{"formula": "Cr2InAs3", "sg": "R3m", "xc": "r2SCAN+rVV10", "mass density [g cm⁻³]": 6.11, "decomposition energy ΔE_d (compound minus competing phases) [meV/atom]": 171, "cohesive energy (E_coh) [eV atom⁻¹]": 3.44, "electronic DOS g(E_F) [per eV per atom]": 0.35}
{"formula": "W₂Be₂C₃", "sg": "P6₃/mmc", "xc": "DFT-r2SCAN", "mass density [g cm⁻³]": 11.43, "cohesive energy (E_coh) [eV atom⁻¹]": 6.84, "electronic DOS g(E_F) [per eV per atom]": 0.064}
{"formula": "SiNBr", "sg": "P2₁/c", "xc": "rev-vdW-DF2", "mass density [g cm⁻³]": 3.30, "decomposition energy ΔE_d (compound minus competing phases) [meV/atom]": 56}
{"formula": "Pt₂ScInTe₅", "sg": "I4/mcm", "xc": "r2SCAN+rVV10", "mass density [g cm⁻³]": 8.54, "decomposition energy ΔE_d (compound minus competing phases) [meV/atom]": 299, "cohesive energy (E_coh) [eV atom⁻¹]": 3.95, "electronic DOS g(E_F) [per eV per atom]": 0.63}
{"formula": "Sr₃ZnSb₃", "sg": "P1̄", "case": "nonmagnetic calculation", "xc": "DFT-r2SCAN", "mass density [g cm⁻³]": 4.91, "cohesive energy (E_coh) [eV atom⁻¹]": 3.04}
{"formula": "Cu2WO6", "sg": "P-1", "xc": "DFT-r2SCAN", "mass density [g cm⁻³]": 5.76, "decomposition energy ΔE_d (compound minus competing phases) [meV/atom]": 50, "cohesive energy (E_coh) [eV atom⁻¹]": 4.97}
{"formula": "Cu₂WS₇", "sg": "Cm", "xc": "r2SCAN+D4", "mass density [g cm⁻³]": 3.83, "decomposition energy ΔE_d (compound minus competing phases) [meV/atom]": 47}
{"formula": "TiPtCu2", "sg": "P21/m", "xc": "DFT-r2SCAN", "mass density [g cm⁻³]": 11.13, "decomposition energy ΔE_d (compound minus competing phases) [meV/atom]": 70, "cohesive energy (E_coh) [eV atom⁻¹]": 4.98, "electronic DOS g(E_F) [per eV per atom]": 0.77}
{"formula": "Mo₃As₅", "sg": "C2/m", "xc": "r2SCAN+rVV10", "mass density [g cm⁻³]": 8.15, "decomposition energy ΔE_d (compound minus competing phases) [meV/atom]": 50, "cohesive energy (E_coh) [eV atom⁻¹]": 4.42, "electronic DOS g(E_F) [per eV per atom]": 0.24}
{"formula": "Cu₂SnTaTe₅", "sg": "C2", "xc": "r2SCAN+rVV10", "mass density [g cm⁻³]": 6.24, "decomposition energy ΔE_d (compound minus competing phases) [meV/atom]": 116, "cohesive energy (E_coh) [eV atom⁻¹]": 3.80, "electronic DOS g(E_F) [per eV per atom]": 0.05}
{"formula": "Mg2Ta2O5", "sg": "P-1", "xc": "DFT-r2SCAN", "mass density [g cm⁻³]": 7.97, "decomposition energy ΔE_d (compound minus competing phases) [meV/atom]": 93, "cohesive energy (E_coh) [eV atom⁻¹]": 6.46}
{"formula": "DyAl₂PBr₆", "sg": "Cmcm", "xc": "r2SCAN+rVV10", "mass density [g cm⁻³]": 3.57, "decomposition energy ΔE_d (compound minus competing phases) [meV/atom]": 156}
{"formula": "K₂SnSi₃O₉", "sg": "R3", "xc": "DFT-r2SCAN", "mass density [g cm⁻³]": 3.19, "decomposition energy ΔE_d (compound minus competing phases) [meV/atom]": -51, "cohesive energy (E_coh) [eV atom⁻¹]": 5.63}
{"formula": "NbRuWTe6", "sg": "P21", "xc": "r2SCAN+rVV10", "mass density [g cm⁻³]": 7.82, "decomposition energy ΔE_d (compound minus competing phases) [meV/atom]": 56, "cohesive energy (E_coh) [eV atom⁻¹]": 4.40, "electronic DOS g(E_F) [per eV per atom]": 0.14}
{"formula": "LaAl2", "sg": "Cmmm", "xc": "DFT-r2SCAN", "mass density [g cm⁻³]": 4.15, "decomposition energy ΔE_d (compound minus competing phases) [meV/atom]": 30, "cohesive energy (E_coh) [eV atom⁻¹]": 4.22, "electronic DOS g(E_F) [per eV per atom]": 0.57, "observed": "LaAl2 (Fd-3m): density = 4.74 g/cm³ (X-ray density)"}
{"formula": "CuFe(CO₃)₂", "sg": "P1̄", "xc": "r2SCAN+U+rVV10", "mass density [g cm⁻³]": 4.20, "decomposition energy ΔE_d (compound minus competing phases) [meV/atom]": 0}
{"formula": "Cu₂Ti₂O₅", "sg": "C2", "xc": "DFT-r2SCAN", "mass density [g cm⁻³]": 4.54, "decomposition energy ΔE_d (compound minus competing phases) [meV/atom]": 62, "cohesive energy (E_coh) [eV atom⁻¹]": 5.81}
{"formula": "AuScHfO₅", "sg": "P1", "xc": "DFT-r2SCAN", "mass density [g cm⁻³]": 7.85, "cohesive energy (E_coh) [eV atom⁻¹]": 6.16}
{"formula": "Co₄SbTe₃", "sg": "P6₃/mmc", "xc": "DFT-r2SCAN", "mass density [g cm⁻³]": 8.30, "decomposition energy ΔE_d (compound minus competing phases) [meV/atom]": 97, "cohesive energy (E_coh) [eV atom⁻¹]": 3.57, "electronic DOS g(E_F) [per eV per atom]": 0.34}
{"formula": "BaZr₄Si₂", "sg": "Cmcm", "xc": "DFT-r2SCAN", "mass density [g cm⁻³]": 5.21, "decomposition energy ΔE_d (compound minus competing phases) [meV/atom]": 70, "cohesive energy (E_coh) [eV atom⁻¹]": 5.51, "electronic DOS g(E_F) [per eV per atom]": 0.48}
{"formula": "rutile HfO2", "sg": "P42/mnm", "xc": "DFT-r2SCAN", "mass density [g cm⁻³]": 9.27, "cohesive energy (E_coh) [eV atom⁻¹]": 7.78, "observed": "HfO2 (phase not stated): density = 10.108 g/cm³ (X-ray diffraction), cohesive energy = 7.98 eV per atom (atomization enthalpy at 298 K, from measured heats, thermochemical cycle)"}
{"formula": "Hf₂₇Si₅", "sg": "P2₁/m", "case": "nonmagnetic calculation", "xc": "DFT-r2SCAN", "mass density [g cm⁻³]": 12.36, "cohesive energy (E_coh) [eV atom⁻¹]": 6.37, "electronic DOS g(E_F) [per eV per atom]": 0.566}
{"formula": "CN₂S₂Cl₂", "sg": "P2₁/m", "xc": "r2SCAN+rVV10", "mass density [g cm⁻³]": 2.26, "decomposition energy ΔE_d (compound minus competing phases) [meV/atom]": 226, "cohesive energy (E_coh) [eV atom⁻¹]": 3.65}
{"formula": "Co₃MnSe₄", "sg": "P4/nmm", "xc": "r2SCAN+rVV10", "mass density [g cm⁻³]": 6.01, "decomposition energy ΔE_d (compound minus competing phases) [meV/atom]": 88, "cohesive energy (E_coh) [eV atom⁻¹]": 4.03, "electronic DOS g(E_F) [per eV per atom]": 0.39}